| formula | case | method | remark | ΔE_pot(t = 32.5 fs) [eV] | ΔE_pot(t = 33.5 fs) [eV] | ΔE_pot(t = 62.6 fs) [eV] | ΔE_pot(t = 143.9 fs) [eV] | ΔE_pot(t = 282.7 fs) [eV] | ΔE_pot(t = 378.7 fs) [eV] |
|---|---|---|---|---|---|---|---|---|---|
| clean Si(100) (p(2×2), buckled dimers) | one impact of a neutral 25 eV Cl atom, incident along the normal, on a line that passes 1.79 Å from Si at the top and 0.84 Å from Si 1.4 Å below the top, slab at 0 K, depths below the host's highest atom, negative above it | r2SCAN molecular dynamics | one trajectory, not a mean | 5.35 | 5.28 | 7.45 | 19.15 | 12.56 | 11.09 |